Simulation summary

r2SCAN gives Sc migration by the vacancy mechanism in RuAl (Pm-3m) (starting from Sc on Ru's site and a vacancy of Ru, whose lowest pair has Sc moved to Al's site) (remark: not checked against measurements; the host rearranges differently round the pair and the lone vacancy) a solute–vacancy binding enthalpy at 0 K (positive when the pair is bound) of 0.14 eV.

r2SCAN predicts that a Mg$_{\mathrm{Ga}}$-Si$_{\mathrm{Ga}}$ pair in β-gallium oxide (C2/m, monoclinic) (charge state 0, at two Ga sites coordinated by 6 O at 1.94–2.07 Å and 4 O at 1.84–1.87 Å, respectively) has a net Bader charge of one gallium atom located 4.1 Å from the centre of the defect of 2.00 e and a net Bader charge of one gallium atom located 4.6 Å from the centre of the defect of 2.00 e.

transition-state theory on r2SCAN+rVV10 predicts that the reaction O-W(NtBu)2(NMe2)* + NH3 → O-W(NtBu)(NH2)(NHtBu)(NMe2)* (addition across a double bond; following O-H* + W(NtBu)2(NMe2)2 → O-W(NtBu)2(NMe2)* + HNMe2; the grafted W is bonded to one O of the surface) on α-cristobalite SiO$_2$(101) surface with 4.9 single silanol groups/nm² (1.63 nm² supercell) (remark: not checked against measurements) has a log10 of the pseudo-first-order rate constant (s⁻¹) for reaction of a free site with the gas at 1 Torr and 100 °C of -8.7, a log10 of the pseudo-first-order rate constant (s⁻¹) for reaction of a free site with the gas at 1 Torr and 200 °C of -6.5, a log10 of the pseudo-first-order rate constant (s⁻¹) for reaction of a free site with the gas at 1 Torr and 300 °C of -5.0 and a log10 of the pseudo-first-order rate constant (s⁻¹) for reaction of a free site with the gas at 1 Torr and 400 °C of -3.9.

r2SCAN+rVV10//rev-vdW-DF2 gives SiHCH$_2$CHCH$_2$ adsorbed on the (010) surface of NiSi with mixed Ni/Si termination (lattice parameters b < a < c) (remark: the same calculation in rev-vdW-DF2 missed its lab check) a ΔE$_f$ (vs. CH$_4$(g), SiH$_4$(g), H$_2$(g)) of 0.71 eV.

r2SCAN+rVV10//rev-vdW-DF2 gives Si3H8 adsorbed on Si-terminated PtSi(011) (axes b < a < c) precovered with 4.4 PF3 per nm² (surface cell area 1.58 nm²) (remark: the same calculation in rev-vdW-DF2 missed its lab check on clean surfaces; the layer has a lower arrangement that the search missed; the search may have missed a lower arrangement of the layer) a chemisorption or physisorption energy (negative if bound) of -0.47 eV and a change in adsorption energy relative to the clean surface (positive = weaker binding) of 0.04 eV.

DD-PBE0 on HSE06 geometries gives an Al$_{\mathrm{Zr}}$-F$_{\mathrm{i}}$ pair in monoclinic zirconia (charge -1, spin 1/2, about C1 symmetry, nucleus: Zr with 7 O at 2.09 to 2.29 Å and 1 F at 2.15 Å, 2.21 Å from the atom with the most spin) (remark: this charge is never the stable one) an e²qQ/h (⁹¹Zr) of -27.3 MHz and a Voronoi atomic spin population ρ of -0.014 electrons.

RPBE on r2SCAN+rVV10 geometries gives a short-circuited capacitor of tetragonal P4mm BaTiO$_3$(001) with VN(001) electrodes (16 cation planes thick, ending in TiO2 below and BaO above, rock-salt VN strained to fit the film, abrupt single-domain model, at the top electrode) (remark: the same calculation in r2SCAN+rVV10 missed its lab check; carriers spilled into the film in r2SCAN+rVV10, so barriers and fields reflect a pinned band edge, not the interface; includes any change in the interface's bonding) an electron barrier with polarization pointing away from the electrode minus that with it pointing toward the electrode of -0.34 eV.

PBEsol on HSE06 geometries gives Al on Hf's site next to Al on Zr's site in HfZrO4 (Pc) (polar orthorhombic phase, Hf and Zr in alternate (001) planes, charge -1, spin 1/2, about C1 symmetry, nucleus: O with 2 Zr at 2.00 to 2.10 Å and 1 Hf at 2.03 Å, 2.83 Å from the atom with the most spin) (remark: this charge is never the stable one) an isotropic ¹⁷O HFCC of -1.59 MHz, a ¹⁷O dipolar hyperfine coupling T (A∥ = a$_{iso}$ + 2T) of -3.54 MHz and a Voronoi atomic spin population ρ of 0.021 electrons.

r2SCAN gives an O atom (neighbours Ga at 1.86 Å (which has 4 O), Ga at 1.89 Å (4 O), Zn at 1.97 Å (4 O)) in amorphous Ga-Zn oxide (Ga:Zn = 1:1) (defect-free, quenched sample 8) (remark: not checked against measurements; a learned potential made the glass) an O 1s binding energy shift in the initial-state approximation, relative to the O mean in the pristine film of 0.28 eV.

RPBE on rescaled r2SCAN geometries predicts that a free-standing 0.62 nm thick (010) film of TiSi2 (Fddd) (with a the shortest axis and c the longest, 9 atomic layers, both faces Si-terminated and cut 0.72 Å above the next Ti layer, with 4.9 H atoms/nm² adsorbed in an ordered layer on the top face) (remark: this method missed its lab check on elements' work functions) has an average work function of the top and bottom surfaces of 4.41 eV.

r2SCAN+rVV10 gives the band of the symmetric Hf-O stretch of OH bonded to two Hf (mixed with the bend of OH bonded to two Hf; Hf-O stretch of OH bonded to two Hf; 2 modes per cell) at the reacting site after the step O-H* + HfCl4 → O-HfCl3* + HCl on hydroxylated monoclinic HfO2(-111), with 2.3 terminal OH and 2.3 bridging OH per nm² (1.3 nm² cell) (remark: such values missed their lab check in r2SCAN+rVV10; the product may have lower forms; less sure, as it couples to atoms that were held) an intensity-weighted ⟨ν̃_harm⟩ of 489 cm-1 and a harmonic frequency ω of the deuterated analog (D for H) of 445 cm-1.

PBEsol ΔSCF on r2SCAN geometries predicts that Ge on Al's site next to Y on Al's site in alpha-Al2O3 (R-3c) (charge +1, atom: Y with 9 O at 2.05 to 2.99 Å, part of the defect) (remark: such values missed their lab check, which had only other elements) has an Y 3d core-level shift with respect to Y_Al in the 0 charge state of 0.52 eV.